Compound, System, Theory, Remark, Result
amorphous InGaZnO4 (a-InGaZnO4), "O atom (of a hydroxyl; neighbours Zn at 1.96 Å (which has 4 O), Ga at 2.01 Å (4 O); H at 0.980 Å; 0.98 Å from the defect) at interstitial H (charge -1; as a hydroxyl; nearest metals Ga at 2.6 Å, Zn at 2.6 Å, Zn at 2.7 Å, In at 3.0 Å and Ga at 3.2 Å)", HSE06 on r2SCAN geometries, "such values missed their lab check; a learned potential made the glass; it may ionize in a larger cell; metals trap two of the electrons, and in HSE06 such forms are almost never as stable as charge +1; includes a lasting rearrangement of the glass", C_Q(¹⁷O) 6.70 MHz; EFG asymmetry parameter η 0.78
a-SiO2 surface terminated by 4.1 Si-CH3 nm⁻², "reaction RuO4 → RuO4* (with its Ru=O added across a bond of the surface's Si, which opens), surface cell area 1.45 nm²", rev-vdW-DF2//r2SCAN+rVV10, r2SCAN+rVV10 missed its lab check on barriers; may include the release of crowding strain; one patch of a glass that a learned potential made; the slab may have a lower form, "transition-state level, with the zero of energy at the separated reactants 1.37 eV"